DFT results

Formula  Case  Method  Effective number of nearest neighbors of Er  Average bond length of Er [Å]  Effective number of nearest neighbors of Zr  Average bond length of Zr [Å]  Effective number of nearest neighbors of O  Average bond length of O [Å]
antipolar orthorhombic (Pbca) ZrO2 with Er on 6.25% of the cation sites and compensating vacancies on 1.56% of the O sites  clamped to the polar phase's (001) plane at -2% biaxial strain, in its own lowest orientation, one quasi-random Zr30Er2O63 cell  r2SCAN+rVV10  6.4  2.249  6.7  2.146  3.4  2.149